crystal & space group & functional & result \\
\hline
C14H9F5N2O2 & P21 & r2SCAN meta-GGA & r2SCAN band gap without spin-orbit coupling 4.06 eV \\
tetragonal Ta2Rh9Zn & P4/mmm, No. 123 & r2SCAN meta-GGA & 400–700 nm absorption cross section per volume of a sphere in water in the small-particle limit 8.8 μm²/μm³; 700–1350 nm absorption cross section per volume of a sphere in water in the small-particle limit 3.2 μm²/μm³ \\